TaRuCoPt (space group No. 47) by HSE06 hybrid DFT => DOS within ~0.4 eV of EF 0.293 states/eV per atom
MgNi6Ga8 (space group No. 148), neutral Ni-on-Ga antisite defect (11-fold site), 30-atom supercell by DFT (PBEsol) => DOS within ~0.4 eV of EF 0.447 states/eV per atom
CrB-type MnB, Lu-on-Mn substitution, 25% Lu substitution by BLYP => DOS within ~0.4 eV of EF 0.653 states/eV per atom, spin polarization ratio near the Fermi energy 13.07 %, net spin magnetic moment per cell 5.106 μ_B, largest single-site spin moment (m_max) 2.116 μ_B
Sc6RhAs2 (space group No. 157) by MS-PBEl => DOS within ~0.4 eV of EF 1.088 states/eV per atom